{"formula": "amorphous In-Ga-Zn oxide (In:Ga:Zn = 2:3:1)", "case": "Ga atom (bonded to 4 O; to 5 O without the defect; 2.37 Å from the defect) at an O vacancy (charge +2; the missing O was bonded to 2 In and 2 Ga; nearest metals Ga at 2.1 Å, In at 2.3 Å, Ga at 2.4 Å, In at 2.7 Å and Ga at 3.3 Å)", "xc": "DFT-r2SCAN", "remark": "such values missed their lab check; a learned potential made the glass", "quadrupole coupling C_Q of ⁷¹Ga [MHz]": -20.0, "field-gradient asymmetry η": 0.04}
{"formula": "amorphous gallium-zinc oxide (5:1 Ga:Zn)", "case": "Ga atom (bonded to 4 O; to 5 O without the defect; 3.45 Å from the defect) at interstitial H (charge +1; as a hydroxyl; nearest metals Ga at 2.3 Å, Zn at 2.4 Å, Zn at 2.8 Å, Ga at 3.0 Å and Ga at 3.3 Å)", "xc": "HSE06 on r²SCAN geometries", "remark": "such values missed their lab check; a learned potential made the glass", "quadrupole coupling C_Q of ⁷¹Ga [MHz]": 31.8}
{"formula": "amorphous indium-gallium oxide (1:5 In:Ga)", "case": "Ga atom (bonded to 4 O at 1.83 to 1.89 Å), defect-free, quenched sample 5", "xc": "LAK on r²SCAN geometries", "remark": "such values missed their lab check; a learned potential made the glass; the sign means little, as η is near 1", "quadrupole coupling C_Q of ⁷¹Ga [MHz]": 9.1}
{"formula": "amorphous indium-gallium oxide (1:2 In:Ga)", "case": "Ga atom (bonded to 4 O; 3.99 Å from the defect) at interstitial H (charge -1; as a hydroxyl; nearest metals Ga at 2.4 Å, In at 2.6 Å, Ga at 2.7 Å, Ga at 2.8 Å and Ga at 3.1 Å)", "xc": "HSE06 on r²SCAN geometries", "remark": "such values missed their lab check; a learned potential made the glass; metals trap two of the electrons, and in HSE06 such forms are almost never as stable as charge +1; includes a lasting rearrangement of the glass", "quadrupole coupling C_Q of ⁷¹Ga [MHz]": 23.6}